Simulation summary

WCl5 adsorbed at the bare (110) facet of GaAs, molecular adsorption, coverage 0.74 nm⁻²
functional: r2SCAN+rVV10
energy cost of deforming the surface to its adsorbed geometry: 0.35 eV
adsorbate deformation energy: 0.99 eV
interaction energy of the deformed adsorbate and surface: -3.09 eV
dispersion component of the adsorption energy from the nonlocal correlation functional: -0.53 eV
zero-point vibrational energy difference upon adsorption: 0.01 eV
highest-frequency harmonic mode of the adsorbate: 381 cm^-1

Si2Cl6 on hydroxyl-covered monoclinic HfO2 (-111) with μ1-OH, bridging OH and H2O densities of 2.3, 2.3 and 2.3 nm⁻², respectively, molecular adsorption, coverage 0.76 nm⁻²
functional: r2SCAN+rVV10
remark: at best metastable, as a reacted form is lower in r2SCAN+rVV10; a bond of the surface opens
energy cost of deforming the surface to its adsorbed geometry: 2.78 eV
adsorbate deformation energy: 3.78 eV
interaction energy of the deformed adsorbate and surface: -8.33 eV
dispersion component of the adsorption energy from the nonlocal correlation functional: -0.75 eV

GaMe3 adsorbed on 4H-SiC(000-1), with one H on each top C atom, molecular adsorption, coverage 1.02 nm⁻²
functional: r2SCAN+rVV10
energy cost of deforming the surface to its adsorbed geometry: 0.00 eV
adsorbate deformation energy: 0.01 eV
interaction energy of the deformed adsorbate and surface: -0.46 eV
dispersion component of the adsorption energy from the nonlocal correlation functional: -0.32 eV

SiMe3(NHSiMe3) adsorbed on hydroxylated hexagonal La2O3(0001), with 10.0 OH per nm², molecular adsorption, coverage 0.83 nm⁻²
functional: r2SCAN+rVV10
remark: one of several forms of this termination; the surface is metastable, as it has a lower form; a bond of the surface opens
energy cost of deforming the surface to its adsorbed geometry: 0.15 eV
adsorbate deformation energy: 0.07 eV
interaction energy of the deformed adsorbate and surface: -1.25 eV
dispersion component of the adsorption energy from the nonlocal correlation functional: -0.60 eV

CoCp(CO)2 adsorbed on chlorinated rutile TiO2(110), with 2.6 terminal Cl and 2.6 bridging Cl per nm², molecular adsorption, coverage 0.87 nm⁻²
functional: r2SCAN+rVV10
energy cost of deforming the surface to its adsorbed geometry: 0.17 eV
adsorbate deformation energy: 0.04 eV
interaction energy of the deformed adsorbate and surface: -1.35 eV
dispersion component of the adsorption energy from the nonlocal correlation functional: -0.50 eV

EtOH adsorbed on Ge(111), with one Cl on each top Ge atom, molecular adsorption, coverage 0.80 nm⁻²
functional: r2SCAN+rVV10
energy cost of deforming the surface to its adsorbed geometry: 0.00 eV
adsorbate deformation energy: 0.00 eV
interaction energy of the deformed adsorbate and surface: -0.24 eV
dispersion component of the adsorption energy from the nonlocal correlation functional: -0.14 eV

CO adsorbed on amorphous Ta2O5 with 4.7 OH per nm², coverage 0.79 per nm², intact
functional: r2SCAN+rVV10
remark: one small patch, and a learned potential made the glass; the surface is metastable, as it has a lower form
energy cost of deforming the surface to its adsorbed geometry: 0.10 eV
adsorbate deformation energy: 0.00 eV
interaction energy of the deformed adsorbate and surface: -0.50 eV
dispersion component of the adsorption energy from the nonlocal correlation functional: -0.13 eV
zero-point vibrational energy difference upon adsorption: 0.05 eV
highest-frequency harmonic mode of the adsorbate: 2215 cm^-1

ZrCl4 adsorbed on fluorinated bixbyite Y2O3(111) with 9.3 F per nm², molecular adsorption, coverage 0.52 nm⁻²
functional: r2SCAN+rVV10
remark: one of several forms of this termination
energy cost of deforming the surface to its adsorbed geometry: 1.60 eV
adsorbate deformation energy: 2.14 eV
interaction energy of the deformed adsorbate and surface: -6.45 eV
dispersion component of the adsorption energy from the nonlocal correlation functional: -0.49 eV
zero-point vibrational energy difference upon adsorption: 0.03 eV
highest-frequency harmonic mode of the adsorbate: 401 cm^-1

CO on graphite(0001), molecular adsorption, coverage 0.77 nm⁻²
functional: r2SCAN+rVV10
energy cost of deforming the surface to its adsorbed geometry: 0.00 eV
adsorbate deformation energy: 0.00 eV
interaction energy of the deformed adsorbate and surface: -0.14 eV
dispersion component of the adsorption energy from the nonlocal correlation functional: -0.09 eV
zero-point vibrational energy difference upon adsorption: 0.01 eV
highest-frequency harmonic mode of the adsorbate: 2182 cm^-1

SiH2(NEt2)2 adsorbed on bare Ta(110), molecular adsorption, coverage 0.81 nm⁻²
functional: r2SCAN+rVV10
remark: at best metastable, as a reacted form is lower in r2SCAN+rVV10
energy cost of deforming the surface to its adsorbed geometry: 0.61 eV
adsorbate deformation energy: 2.16 eV
interaction energy of the deformed adsorbate and surface: -6.19 eV
dispersion component of the adsorption energy from the nonlocal correlation functional: -0.97 eV

CF3 on H-terminated Si(111), all top-layer Si dangling bonds capped by H, molecular adsorption, coverage 0.87 nm⁻²
functional: r2SCAN+rVV10
remark: at best metastable, as a reacted form is lower in r2SCAN+rVV10; a bond of the surface opens
energy cost of deforming the surface to its adsorbed geometry: 2.34 eV
adsorbate deformation energy: 0.23 eV
interaction energy of the deformed adsorbate and surface: -2.94 eV
dispersion component of the adsorption energy from the nonlocal correlation functional: -0.14 eV
zero-point vibrational energy difference upon adsorption: 0.04 eV
highest-frequency harmonic mode of the adsorbate: 1128 cm^-1

aniline adsorbed on TiN(111), with a full layer of F in the places of the next N, coverage 1.08 per nm², intact
functional: r2SCAN+rVV10
remark: an idealized termination
energy cost of deforming the surface to its adsorbed geometry: 0.02 eV
adsorbate deformation energy: 0.00 eV
interaction energy of the deformed adsorbate and surface: -0.60 eV
dispersion component of the adsorption energy from the nonlocal correlation functional: -0.42 eV

TaCl5 on the (111) face of fluorinated bixbyite In2O3 with 3.4 bridging F/nm², molecular adsorption, coverage 0.56 nm⁻²
functional: r2SCAN+rVV10
remark: a bond of the surface opens
energy cost of deforming the surface to its adsorbed geometry: 1.96 eV
adsorbate deformation energy: 1.66 eV
interaction energy of the deformed adsorbate and surface: -5.89 eV
dispersion component of the adsorption energy from the nonlocal correlation functional: -0.63 eV
zero-point vibrational energy difference upon adsorption: 0.03 eV
highest-frequency harmonic mode of the adsorbate: 377 cm^-1

Ti(NMe2)4 adsorbed on bare β-Si3N4(0001), coverage 0.67 per nm², intact
functional: r2SCAN+rVV10
remark: the surface is metastable, as it has a lower form; at best metastable, as a reacted form is lower in r2SCAN+rVV10
energy cost of deforming the surface to its adsorbed geometry: 1.34 eV
adsorbate deformation energy: 2.59 eV
interaction energy of the deformed adsorbate and surface: -9.78 eV
dispersion component of the adsorption energy from the nonlocal correlation functional: -1.03 eV

MoCl5 adsorbed on fluorinated wurtzite ZnO(10-10), with 11.9 F per nm², coverage 0.75 per nm², intact
functional: r2SCAN+rVV10
remark: partly dissociated, with a bond stretched by over 18%; the surface is metastable, as it has a lower form; at best metastable, as a reacted form is lower in r2SCAN+rVV10; a bond of the surface opens
energy cost of deforming the surface to its adsorbed geometry: 8.79 eV
adsorbate deformation energy: 2.94 eV
interaction energy of the deformed adsorbate and surface: -14.00 eV
dispersion component of the adsorption energy from the nonlocal correlation functional: -0.66 eV
zero-point vibrational energy difference upon adsorption: 0.05 eV
highest-frequency harmonic mode of the adsorbate: 972 cm^-1

AlEt3 adsorbed on GaN(0001), with OH on three in four of the top Ga atoms and H2O on the rest, molecular adsorption, coverage 0.95 nm⁻²
functional: r2SCAN+rVV10
remark: the slab has an unscreened polarization field; the surface is metastable, as it has a lower form; at best metastable, as a reacted form is lower in r2SCAN+rVV10
energy cost of deforming the surface to its adsorbed geometry: 0.49 eV
adsorbate deformation energy: 0.85 eV
interaction energy of the deformed adsorbate and surface: -2.67 eV
dispersion component of the adsorption energy from the nonlocal correlation functional: -0.54 eV